Calculated properties

Compound, Symmetry, Case, Method, Remark, Result
cubic BSb, -, -, PET-OMat-S+D3(BJ) (machine-learned potential), -, maximum zone-centre phonon frequency ω_max of the modelled cell 645.5 cm⁻¹
rhombohedral LaOF (11-20), -, 4.0 Å film, WC, -, surface energy per unit area 0.88 J m⁻²
MoSeTe, Pmn21, -, DFT-LDA, doubtful: it includes the strain energy of another functional's geometry, enthalpy of formation -0.42 eV/atom
15R-SiC, -, "B(C) center (site 1 of 5), 1 in 20", PBE+D4, doubtful: it includes the strain energy of another functional's geometry, substitutional energy 2.13 eV
Zr2CS MAX phase, "P63/mmc, No. 194", "neutral Va(Zr) center, 32-atom cell", r²SCAN, -, N(E) within ~0.4 eV of EF 0.253 states/eV per atom
VTl2CS (11-20), "P-6m2, No. 187", 3.5 Å film, DFT-LDA, -, valence band maximum below the vacuum level 3.86 eV
indium aluminum nitride (In2AlN3), "P3m1, No. 156", "neutral Va(In) center (site 1 of 2), 24-atom cell, from the pure elements", r²SCAN, -, formation energy 6.34 eV
In4NP3, R3m, "(11-20) surface, 4.1 Å film", GGA-PBE, -, average nearest-neighbour interatomic distance 2.352 angstrom; slab thickness d between the centres of the outermost atoms 2.807 angstrom; shortest interatomic distance 2.081 angstrom
ZnCd2STe2 (010), "Cm, No. 8", 8.8 Å film, DFT-LDA, doubtful: it includes the strain energy of another functional's geometry, surface energy per unit area 0.38 J m⁻²
ordered LiTa0.5Nb0.5O3, "R3, No. 146", "Ti(Nb) center, 1 in 4", GGA-PBEsol, -, net spin magnetization integrated over the cell 0.996 Bohr magnetons; maximum site-projected spin moment 0.086 Bohr magnetons
ordered W0.5Mo0.5Te2, "Pmn21, No. 31", -, r²SCAN+D3(BJ), -, N(E) within ~0.4 eV of EF 0.253 states/eV per atom
Ti2CuAl3 intermetallic, "Cm, No. 8", "Zn(Al) center (next to 4 Al, 2 Cu and 6 Ti), 16.7% Zn", GGA-PBE, -, "unit-cell edge length a 9.015 angstrom; cell parameter along the b axis 3.863 angstrom; c-axis lattice parameter 5.615 angstrom; ⟨dNN⟩ (dopant site, 12-fold coordination) 2.790 angstrom; ΔV/V (per-atom volumes) -0.505 %"
chromium tantalum oxide (CrTaO4), "I41md, No. 109", "(110)-oriented surface, 4.7 Å film", GGA-PBE, -, maximum site-projected spin moment 2.970 Bohr magnetons
yttrium vanadium arsenide (YVAs4), "Pmn21, No. 31", "(100)-oriented surface, 5.3 Å film", DFT-LDA, -, N(E) within ~0.2 eV of EF 0.602 states/eV per atom
SiO2, -, "(110) film, about 9 Å thick, with Se for the outermost O", GGA-PBEsol, -, work function Φ 3.53 eV
ordered Mg0.25Zn0.75O (11-20), "R-3m, No. 166", 6.1 Å film, r²SCAN, doubtful: it includes the strain energy of another functional's geometry, surface energy per unit area 1.81 J m⁻²